{"formula": "Cs4BeSeF4", "sg": "P3m1", "xc": "r²SCAN", "net magnetization [Bohr magnetons per atom]": 0.00}
{"formula": "Fe9Co4Si3", "sg": "P-43m", "xc": "r²SCAN", "net magnetization [Bohr magnetons per atom]": 1.59}
{"formula": "hexagonal FeInO3", "xc": "r2SCAN+rVV10", "net magnetization [Bohr magnetons per atom]": 0.00}
{"formula": "Mn2GeTe3", "sg": "P6_3/mmc", "xc": "r2SCAN+rVV10", "net magnetization [Bohr magnetons per atom]": 0.00}
{"formula": "MnPtF8", "sg": "C2", "xc": "r2SCAN+U", "net magnetization [Bohr magnetons per atom]": 0.00}
{"formula": "Cs4Ag2Te3", "sg": "Fmm2", "xc": "r²SCAN", "net magnetization [Bohr magnetons per atom]": 0.00}
{"formula": "BaRh2Zn2B", "sg": "P4/mmm", "xc": "r²SCAN", "net magnetization [Bohr magnetons per atom]": 0.00}
{"formula": "barium hydride iodide", "sg": "P4/nmm", "xc": "r²SCAN", "net magnetization [Bohr magnetons per atom]": 0.00}